- tetragonal TiPbO3, Ti-site Co (Co_Ti): r2SCAN with HSE06 band edges (remark: less sure for a partly filled d or f shell; the host's gap is unsure; this method missed its lab check) transition level above valence band (0/-1) 0.37 eV, transition level below conduction band (0/-1) 2.69 eV, transition level above valence band (-1/-2) 1.66 eV, transition level below conduction band (-1/-2) 1.40 eV
- AlSb, Al-site Ta (Ta_Al): HSE06 (remark: spin-orbit coupling matters here, and is left out; less sure for a partly filled d or f shell) transition level above valence band (+1/0) 0.34 eV, transition level below conduction band (+1/0) 1.41 eV
- 2H-WSe2 (space group P63/mmc), Sn on Se's site: r2SCAN+rVV10 with HSE06 band edges (remark: a charge may not be stable) transition level above valence band (+1/0) 0.11 eV, transition level below conduction band (+1/0) 1.39 eV
- monoclinic HfO2, Ti–F complex (Ti_Hf–F_i), lowest-energy structure taken separately for each charge: HSE06 (remark: not checked against measurements) transition level above valence band (-1/-2) 3.93 eV, pressure coefficient of the transition level's height above the valence band (-1/-2) 23 meV/GPa, pressure coefficient of the transition level's depth below the conduction band (-1/-2) -23 meV/GPa
- ZrHfO4 (space group No. 2), Hf-site P (P_Hf), ordered alloy: DD-RSH-CAM (remark: this method missed its lab check) transition level above valence band (+1/-1) 4.04 eV, transition level below conduction band (+1/-1) 2.47 eV
- In4AsP3 (space group No. 215), C interstitial (C_i), ordered alloy: HSE06 (remark: a charge may not be stable; a lower state may be missing; this method missed its lab check) transition level above valence band (+2/+1) 0.26 eV, transition level below conduction band (+2/+1) 0.88 eV
- alpha-Si3N4 (space group P31c), Be on Si's site, on the 6c site with 4 N neighbours at a mean 1.73 Å: r2SCAN with HSE06 band edges (remark: the host's gap may be too narrow) transition level above valence band (0/-1) 0.99 eV, transition level below conduction band (0/-1) 5.14 eV, transition level above valence band (-1/-2) 1.86 eV, transition level below conduction band (-1/-2) 4.27 eV
- 4H-SiC, C-site Rh (Rh_C), 2a site, CN = 4 (Si), d_avg = 1.89 Å: DD-RSH-CAM (remark: less sure for a partly filled d or f shell; a charge may not be stable) transition level above valence band (+1/0) 2.62 eV, transition level below conduction band (+1/0) 0.72 eV, transition level above valence band (0/-1) 2.73 eV, transition level below conduction band (0/-1) 0.61 eV
- zinc-blende InP (space group F-43m), interstitial Cu: DD-RSH-CAM + a hydrogenic model with r2SCAN's band mass (remark: a lower state may be missing; less sure for a partly filled d or f shell; this method missed its lab check) transition level above valence band (+1/0) 1.45 eV, transition level below conduction band (+1/0) 0.00 eV
- alpha-CaF2, F-site H (H_F): HSE06 (remark: the host's gap may be too narrow) transition level above valence band (+2/0) 4.65 eV, transition level below conduction band (+2/0) 4.79 eV
- GeSi3 (space group No. 115), Si-site Fe (Fe_Si), ordered alloy, 2g site coordinated by 2 Si and 2 Ge, mean distance 2.38 Å: HSE06 (remark: less sure for a partly filled d or f shell; this method missed its lab check) transition level above valence band (0/-1) 0.35 eV, transition level below conduction band (0/-1) 0.57 eV
- rhombohedral YOF (space group R-3m), Zr on Y's site: G₀W₀@r2SCAN + r2SCAN relaxation energies (remark: less sure for a partly filled d or f shell; the carriers may be the host's own; a charge may not be stable; the host's gap may be too narrow; not converged with the cell's size; not checked against measurements) transition level above valence band (0/-1) 6.47 eV, transition level above valence band (-1/-2) 7.00 eV
- InGaZnO4 (space group P2/m), interstitial F, with its cations ordered, net spin 2 μB at charge +1 and 1 μB at charge 0, in a metastable form at charge 0: HISS (remark: the same atoms are lower as another defect; this method missed its lab check) transition level above valence band (+1/0) 0.90 eV, transition level below conduction band (+1/0) 3.14 eV
- Sb_Ga point defect in suspended monolayer GaTe: HSE06 (remark: a charge is only barely stable; such values missed their lab check) transition level above valence band (+2/+1) 0.01 eV, transition level below conduction band (+2/+1) 2.17 eV, transition level relative to the vacuum level (+2/+1) -5.72 eV
- rhombohedral MoS2, Mo-site Ru (Ru_Mo): HSE06 (remark: less sure for a partly filled d or f shell) transition level above valence band (+1/0) 0.32 eV, transition level below conduction band (+1/0) 1.02 eV
- an adatom of O on free-standing monolayer 1T-HfS2: HSE06 (remark: the same atoms are lower as another defect; such values missed their lab check) transition level above valence band (0/-2) 2.34 eV, transition level below conduction band (0/-2) -0.16 eV, transition level relative to the vacuum level (0/-2) -4.72 eV, transition level above valence band (+2/0) 0.15 eV, transition level below conduction band (+2/0) 2.03 eV, transition level relative to the vacuum level (+2/0) -6.91 eV
- GaAs, Ga-site Ti (Ti_Ga), total magnetic moment 0 μB for q = +1 and 1 μB for q = 0: HISS (remark: this method missed its lab check) transition level above valence band (+1/0) 0.07 eV, transition level below conduction band (+1/0) 1.65 eV; vs measured: GaAs (F-43m): defect level above the valence band = 0.6 eV (for Ti, donor, substitutional, DLTS), defect level below the conduction band = 1 eV (for Ti, donor, substitutional, DLTS and capacitance transient)
- α-BeO, Be-site Hf (Hf_Be): r2SCAN with HSE06 band edges (remark: spin-orbit coupling matters here, and is left out; less sure for a partly filled d or f shell; the host's gap may be too narrow) transition level above valence band (+1/0) 6.93 eV, transition level below conduction band (+1/0) 2.64 eV, transition level above valence band (0/-1) 7.95 eV, transition level below conduction band (0/-1) 1.61 eV
- AlN, Al-site C (C_Al): DD-RSH-CAM (remark: a charge may not be stable; this method missed its lab check) transition level above valence band (+1/0) 4.48 eV, transition level below conduction band (+1/0) 1.92 eV, transition level above valence band (0/-1) 4.71 eV, transition level below conduction band (0/-1) 1.68 eV
- bixbyite In2O3 (space group No. 206), W interstitial (W_i): G₀W₀@r2SCAN + r2SCAN relaxation energies (remark: a lower state may be missing; spin-orbit coupling matters here, and is left out; less sure for a partly filled d or f shell; an unsure finite-size correction; the host's gap may be too narrow; not converged with the cell's size; not checked against measurements) transition level above valence band (+5/+4) 1.91 eV
- In_Mo defect in a free-standing 2H-MoTe2 monolayer: dielectric-dependent range-separated hybrid r2SCAN (remark: such values missed their lab check) transition level above valence band (+1/0) 0.19 eV, transition level below conduction band (+1/0) 1.71 eV, transition level relative to the vacuum level (+1/0) -5.21 eV, transition level above valence band (0/-1) 1.12 eV, transition level below conduction band (0/-1) 0.79 eV, transition level relative to the vacuum level (0/-1) -4.28 eV
- isolated Ca atom dissolved in sp²-bonded a-BN, average of the lowest-energy sites of the cells: HSE06 on r2SCAN geometries (remark: not checked against measurements; the glass is a bond-switching model; the guest binds to a flaw of the glass in some cells; this method may prefer other sites; a charge between them is left out, as it didn't stay on the guest) transition level above valence band (+2/0) 1.47 eV
- Cu_Pt defect in a free-standing 1T-PtSe2 monolayer: dielectric-dependent range-separated hybrid r2SCAN (remark: such values missed their lab check) transition level above valence band (-1/-2) 2.69 eV, transition level below conduction band (-1/-2) -0.21 eV, transition level relative to the vacuum level (-1/-2) -3.76 eV
- N on O's site in amorphous In-Zn oxide (In:Zn = 2:1), at an O site originally bonded to In at 2.09 Å, In at 2.09 Å, In at 2.12 Å: r2SCAN (remark: a learned potential made the glass; not checked against measurements, and a related check on crystals missed; one site in one model; includes a lasting rearrangement of the glass) transition level above valence band (+1/-1) 0.92 eV
- rutile TiO2 (space group P42/mnm), interstitial H: DD-RSH-CAM (remark: not checked against measurements) transition level above valence band (+1/0) 3.40 eV, transition level below conduction band (+1/0) 0.68 eV
- Al7BN8 (space group Cm), boron-site zinc, chemically ordered alloy: r2SCAN with HSE06 band edges + a polaron self-interaction correction (remark: may be too deep; the host's gap may be too narrow; this method missed its lab check) transition level above valence band (0/-1) 0.95 eV, transition level below conduction band (0/-1) 4.13 eV
- monoclinic As2Se3 (space group No. 14), Ta interstitial (Ta_i): r2SCAN+rVV10 with HSE06 band edges (remark: a lower state may be missing; spin-orbit coupling matters here, and is left out; less sure for a partly filled d or f shell) transition level above valence band (+1/-1) 1.13 eV, transition level below conduction band (+1/-1) 0.87 eV
- cubic TiSrO3 (space group No. 221), O-site P (P_O): r2SCAN with HSE06 band edges (remark: an unsure finite-size correction; the host's gap is unsure; this method missed its lab check) transition level above valence band (+5/+3) 2.52 eV, transition level below conduction band (+5/+3) 0.81 eV
- an extra In atom in silicon-rich hydrogenated amorphous silicon nitride (SiN:H) with 13% H, mean over cells' lowest sites: DD-PBE0 on r2SCAN geometries (remark: not checked against measurements; the glass is a bond-switching model; a charge between them is left out, as it didn't stay on the guest) transition level above valence band (+3/+1) 0.36 eV
- Zn4SeS3 (space group No. 215), Se-site Sb (Sb_Se), ordered alloy: r2SCAN with HSE06 band edges (remark: a charge may not be stable; an unsure finite-size correction; may be too deep; the host's gap may be too narrow; this method missed its lab check) transition level above valence band (+5/+1) 0.03 eV, transition level below conduction band (+5/+1) 3.00 eV
- an extra Ge atom in hydrogenated amorphous silicon nitride (SiN:H) with 20% H, mean over cells' lowest sites: HSE06 on r2SCAN geometries (remark: not checked against measurements; the glass is a bond-switching model; the guest binds to a flaw of the glass in some cells) transition level above valence band (+2/0) 1.92 eV
- Al7ScN8 (space group No. 8), Na interstitial (Na_i), ordered alloy: DD-RSH-CAM (remark: a lower state may be missing; the carriers may be the host's own; this method missed its lab check) transition level above valence band (+1/0) 5.57 eV, transition level below conduction band (+1/0) 0.45 eV